Calculated properties

1. rhombohedral Ba2CoAl intermetallic [R3m]: GGA-PBEsol c13 5.71 GPa, c33 21.09 GPa, c44 2.69 GPa, Poisson's ratio (Hill) 0.404, polycrystalline P-wave velocity 2.221 km s⁻¹, polycrystalline shear wave velocity 0.890 km s⁻¹
2. rhombohedral Ba2AuSi (barium gold silicide) [R3m]: GGA-PBEsol c13 5.77 GPa, c33 28.03 GPa, c44 1.69 GPa, Drude plasma energy ħω_p averaged over directions 2.571 eV, in-plane Drude plasma frequency 2.872 eV, ħω_p,c 1.827 eV